monoclinic C8H18N2O4 (C2/m, no. 12) (under 1.5 GPa pressure) was studied in r²SCAN+D3(BJ), where its volume change equals -7.690 %.

Within DFT-r2SCAN, tetragonal Sr4Sc2C (I41/amd, no. 141) (under 4.5 GPa pressure) is found to have a volume change of -15.40 %.

Within DFT-r2SCAN, CaPt6B2 (P6/mmm) (at 1.5 GPa) is found to have a volume change of -0.814 %.

tetragonal InS (I4/mmm, no. 139) (under 0.5 GPa pressure) was studied in DFT-HSE06, where its volume change equals -0.744 %.

rhombohedral VTe2 (R3m, no. 160) (under 1.5 GPa pressure) was studied in rev-vdW-DF2, where its volume change equals -3.562 %.

Within DFT-PBEsol, trigonal ordered Sc0.5Ga0.5N (P3m1, no. 156) (under 6 GPa pressure) is found to have a volume change of -3.555 %.

Within DFT-PBEsol, tetragonal LaNbVSi2C (P4/mmm, no. 123) (under 15 GPa pressure) is found to have a volume change of -7.859 %.

Within DFT-HSE06, trigonal Li2AgF3 (P-3m1, no. 164) (under 6 GPa pressure) is found to have a volume change of -7.044 %.

Ge2SiC (R-3m) (at 2 GPa) was studied in r²SCAN+rVV10, where its volume change equals -2.065 %.

tetragonal W8Pt (I4/mmm, no. 139) (under 8 GPa pressure) was studied in DFT-r2SCAN, where its volume change equals -2.424 %.

Within DFT-PBEsol, tetragonal Rh5Ni2 (I4/mmm, no. 139) (under 8 GPa pressure) is found to have a volume change of -2.781 %.

trigonal Cr2MoSe4Te2 (P3m1, no. 156) (under 3 GPa pressure) was studied in r²SCAN+rVV10 (remark: not the ground state; doubtful), where its volume change equals -6.167 %.